First-principles data

| Crystal | Symmetry | Theory | Total magnetic moment per atom [μ_B/atom] |
|---|---|---|---|
| wurtzite-stannite Cu₂HgGeS₄ | Pmn2₁ | DFT-r2SCAN | 0.0 |
| Rh₇Pd | Fm3̄m | DFT-r2SCAN | 0.0 |
| RbCd₄P₃ | R3̄m | r2SCAN+rVV10 | 0.0 |
| Au2Cd3 | I4/mmm | DFT-r2SCAN | 0.0 |
| LiSrMgSiN₃ | C2/m | DFT-r2SCAN | 0.0 |
| TcIn | P4/nmm | r2SCAN+rVV10 | 0.0 |
| RbAg2In9 | I41/amd | DFT-r2SCAN | 0.0 |
| CoHf6N4 | Cmcm | DFT-r2SCAN | 0.0 |
| Ta4Ni2N | Fd-3m | DFT-r2SCAN | 0.0 |
| Sc₂RhGa | Fm3̄m | DFT-r2SCAN | 0.0 |
| K₂PtAs₂ | Cmcm | DFT-HSE06 | 0.0 |
| CaRh₂O₄ | Pnma | r2SCAN+rVV10 | 0.0 |
| mikasaite (Fe₂(SO₄)₃) | - | r2SCAN+U | 0.0 |
| Ba2In2O5 | Pbca | DFT-r2SCAN | 0.0 |
| Mg₁₄AgIn | P4/mmm | DFT-r2SCAN | 0.0 |
| beta-Al₂TiO₅ | - | DFT-r2SCAN | 0.0 |
| Hf₃Co₂In₃ | P6̄2m | DFT-r2SCAN | 0.0 |
| Ni6Ge2B | P-62m | DFT-r2SCAN | 0.0 |
| A15 Zr₃Sn | - | DFT-r2SCAN | 0.2 |
| La₄SbTe₇ | P4̄m2 | DFT-PBEsol | 0.0 |
| LiY4Al3 | Im-3m | DFT-r2SCAN | 0.0 |
| Gd₂Ni₂O₅ | P4/mmm | r2SCAN+U | 0.0 |
| Na₂Sr₂Ag₁₅ | R3̄m | DFT-r2SCAN | 0.0 |
| Ba4Nb2WO12 | R-3m | DFT-r2SCAN | 0.0 |